Within ωB97M-V with measured sublimation enthalpies, the reaction Mo(PhMe)2(g) + 7 chd(g) → Mo(s) + 28/3 C6H6(g) + 8 H2(g) (chd: 1,3-cyclohexadiene) (remark: this method missed its lab check) is found to have a heat of reaction at 298 K (ΔH) of -2.69 eV.
the reaction Ir(MeCp)(chd)(g) + 15/2 H2(g) → Ir(s) + C6H6(g) + 6 CH4(g) (chd: 1,3-cyclohexadiene) was studied in CCSD(T) with measured sublimation enthalpies, where its heat of reaction at 298 K (ΔH) equals -5.91 eV.
Within ωB97M-V with measured sublimation enthalpies, the reaction Ru(C2H5)Cp(CO)2(g) + 19 O3(g) → Ru(s) + 7 CO2(g) + 2 CO(g) + 19 O2(g) + 5 H2O(g) (remark: this method missed its lab check) is found to have a heat of reaction at 298 K (ΔH) of -76.62 eV.
Within ωB97M(2) with measured sublimation enthalpies, the reaction Rh(EtCp)(chd)(g) + 9/2 CH3CH(CH3)OH(g) → Rh(s) + 9/2 CH3C(CH3)O(g) + 13/2 C2H4(g) (chd: 1,3-cyclohexadiene) (remark: the same calculation in ωB97M-V missed its lab check) is found to have a heat of reaction at 298 K (ΔH) of 4.78 eV.
Within ωB97M(2) with measured sublimation enthalpies and rev-vdW-DF2's formation energy of the solid, the reaction 3 Mo(PF3)6(g) + 1/2 Si2H6(g) → Mo3Si(s) + 18 PF3(g) + 3/2 H2(g) (remark: the same calculation in ωB97M-V missed its lab check) is found to have a heat of reaction at 298 K (ΔH) of 7.50 eV.
the reaction Ti(N(CH3)2)3Cp(g) + 2 [AlCl3]2(g) + 13/2 H2(g) → Al3Ti(s) + AlHCl2(g) + 3 CH3NCH2(g) + 5/2 C2H4(g) + 10 HCl(g) was studied in CCSD(T) with measured sublimation enthalpies and rev-vdW-DF2's formation energy of the solid, where its heat of reaction at 298 K (ΔH) equals 17.30 eV.
the reaction Ni(iPr-amd)2(g) + 3/2 SiH3Cl(g) → NiSi(s) + 2 CH3CH(CH3)NC(CH3)NC(CH3)CH3(g) + 1/2 SiHCl3(g) + 3 H2(g) (iPr-amd: N,N'-diisopropylacetamidinate) was studied in ωB97M(2) with measured sublimation enthalpies and rev-vdW-DF2's formation energy of the solid (remark: the same calculation in ωB97M-V missed its lab check), where its heat of reaction at 298 K (ΔH) equals -0.38 eV.